| crystal | case | theory | remark | result |
|---|---|---|---|---|
| V_O defect in amorphous In2O3 | mean across samples | HSE06 + transition-state theory with r2SCAN prefactors | a learned potential made the glass; not checked against measurements; some of HISS's saddles weren't converged | log10 D (cm²/s) at 100 °C, q = +2 -17.4; log10 D (cm²/s) at 200 °C, q = +2 -13.9 |
| H at an interstitial site in amorphous In-W oxide (In:W = 5:1 at. ratio) | 165-atom cell, configuration 3 | HISS + transition-state theory with r2SCAN prefactors | a learned potential made the glass; the activation energy is too high, to judge by measurements on In-Ga-Zn oxides | log10 D (cm²/s) at 100 °C, q = +1 -18.0; log10 D (cm²/s) at 200 °C, q = +1 -14.5; log10 D (cm²/s) at 300 °C, q = +1 -12.3; log10 D (cm²/s) at 400 °C, q = +1 -10.7 |
| interstitial H in amorphous In-Hf-Zn oxide (In:Hf:Zn = 3:1:2) | 145-atom sample no. 6 | HSE06 + transition-state theory with r2SCAN prefactors | a learned potential made the glass; the activation energy is too high, to judge by measurements on In-Ga-Zn oxides; corrected for the glass's own relaxation | log10 of the defect diffusion coefficient in cm²/s at 100 °C, with the Fermi level at the CBM and trapping at charge -1 -23.4; log10 of the defect diffusion coefficient in cm²/s at 200 °C, with the Fermi level at the CBM and trapping at charge -1 -18.6; log10 of the defect diffusion coefficient in cm²/s at 300 °C, with the Fermi level at the CBM and trapping at charge -1 -15.5; log10 of the defect diffusion coefficient in cm²/s at 400 °C, with the Fermi level at the CBM and trapping at charge -1 -13.4 |
| interstitial H in amorphous Ga-Zn oxide (Ga:Zn = 1:2) | 156-atom sample no. 6 | r2SCAN + transition-state theory | a learned potential made the glass; the activation energy is too high, to judge by measurements | log10 D (cm²/s) at 100 °C, q = +1 -14.3; log10 D (cm²/s) at 200 °C, q = +1 -11.6; log10 D (cm²/s) at 300 °C, q = +1 -9.9; log10 D (cm²/s) at 400 °C, q = +1 -8.6 |
| H interstitial in amorphous In-Ga-Mg-O (In:Ga:Mg = 1:1:1) | 154-atom cell, configuration 6 | HISS + transition-state theory with r2SCAN prefactors | a learned potential made the glass; the activation energy is too high, to judge by measurements on In-Ga-Zn oxides | log10 D (cm²/s) at 100 °C, q = +1 -17.6; log10 D (cm²/s) at 200 °C, q = +1 -14.0; log10 D (cm²/s) at 300 °C, q = +1 -11.8; log10 D (cm²/s) at 400 °C, q = +1 -10.2 |
| oxygen vacancy in amorphous mixed In–Zn oxide, metal ratio In:Zn = 1:1 | 162-atom cell, configuration 3 | r2SCAN + transition-state theory | a learned potential made the glass; not checked against measurements; corrected for the glass's own relaxation | log10 D (cm²/s) at 100 °C, q = +2 -15.5; log10 D (cm²/s) at 200 °C, q = +2 -12.7; log10 D (cm²/s) at 300 °C, q = +2 -10.8 |
| oxygen vacancy in amorphous mixed In–Zn oxide, metal ratio In:Zn = 2:1 | 168-atom cell, configuration 3 | HSE06 + transition-state theory with r2SCAN prefactors | a learned potential made the glass; not checked against measurements; corrected for the glass's own relaxation; a lower path may be missing | log10 D (cm²/s) at 100 °C, q = +2 -17.3; log10 D (cm²/s) at 200 °C, q = +2 -13.7; log10 D (cm²/s) at 300 °C, q = +2 -11.5; log10 D (cm²/s) at 400 °C, q = +2 -10.0 |